[r²SCAN+rVV10] K2SnS3 (space group #36): formation energy = -1.07 eV per atom
[r²SCAN+rVV10] Rb4Ag2PbBi (space group #38): formation energy = -0.23 eV per atom
[r2SCAN] TeO2 (space group #154): formation energy = -1.05 eV per atom; vs measured: TeO2 (P41212): formation enthalpy -322.6 kJ/mol (298 K)
[r2SCAN] Zn3Al (space group #221): formation energy = 0.04 eV per atom
[r²SCAN+rVV10] spinel Y2CdS4: formation energy = -1.95 eV per atom
[r2SCAN] BaMnZnP2 (space group #119): formation energy = -0.93 eV per atom
[HSE06] Li2ZrN2 (space group #164): formation energy = -1.22 eV per atom
[r2SCAN] TmHg3 (space group #194): formation energy = -0.38 eV per atom
[PBEsol] BaCaCd (space group I4mm): formation energy = -0.22 eV per atom
[r2SCAN] PtAuAl4 (space group #123): formation energy = -0.73 eV per atom
[optB86b-vdW] TaWTe (space group #129): formation energy = -0.04 eV per atom
[r2SCAN] Zr2Cu2Ga (space group #127): formation energy = -0.34 eV per atom
[r²SCAN+rVV10] TlTaCl6 (space group #15): formation energy = -1.60 eV per atom
[r2SCAN] LiNiBe2 (space group #225): formation energy = -0.08 eV per atom
[rev-vdW-DF2] InGaS2 (space group #160): formation energy = -0.58 eV per atom
[r2SCAN] BeZnSn2As4 (space group I-4): formation energy = -0.25 eV per atom
[r²SCAN+rVV10] LiAgI2 (space group #141): formation energy = -0.80 eV per atom
[r²SCAN+rVV10] Rb2CdBr4 (space group #139): formation energy = -1.59 eV per atom
[r2SCAN] NbO2F (space group #65): formation energy = -3.03 eV per atom
[PBEsol] BeAlB (space group #216): formation energy = -0.05 eV per atom
[r2SCAN] Zr5AlSb3 (space group P63/mcm): formation energy = -0.80 eV per atom
[r²SCAN+rVV10] PtRhSeBr5 (space group #2): formation energy = -0.46 eV per atom
[PBEsol] Th2IrGe2 (space group #12): formation energy = -0.85 eV per atom
[r²SCANh] VReO6 (space group #1): formation energy = -1.95 eV per atom
[r²SCAN+rVV10] Li3TiS3I (space group #6): formation energy = -1.44 eV per atom
[rev-vdW-DF2] NaH2S(SeH) (space group #26): formation energy = -0.34 eV per atom
[PBEsol] Ca2MgAl3 (space group #166): formation energy = -0.26 eV per atom
[r²SCAN+rVV10] TaNi2TeSe (space group Pnma): formation energy = -0.51 eV per atom
[r2SCAN] Lu(BF4)F2 (space group #111): formation energy = -3.66 eV per atom
[r2SCAN] Li2Ag5In (space group #139): formation energy = -0.16 eV per atom
[r2SCAN] Hf4TeSe (space group #187): formation energy = -0.71 eV per atom
[HSE06] LuAgS2 (space group I41md): formation energy = -1.46 eV per atom